Computed values

monoclinic hafnium(IV) oxide in P2_1/c, no. 14, nearest-neighbor Al_Hf–La_Hf pair, charge -1, spin 1/2, about C1 symmetry, nucleus: Hf with 7 O at 2.06 to 2.21 Å, 3.06 Å from the atom with the most spin by DFT-HSE06 (remark: this charge is never the stable one; the isotropic part lacks core polarization) => hafnium-177 hyperfine interaction tensor eigenvalue closest to zero -8.98 MHz, hafnium-177 hyperfine interaction tensor eigenvalue with the middle absolute value -9.31 MHz, largest-magnitude principal value of the ¹⁷⁷Hf hyperfine tensor -10.5 MHz